DFT results

According to B3LYP, Mg3Sn3Se2Te4 (C2/m) (+3% uniaxial strain along [001]) has a calculated smallest direct gap of 1.351 eV.
At the HSE12s level, Mo2Ti2V (R-3m, no. 166) (external pressure of 4 GPa) shows a calculated band gap of 0.00 eV.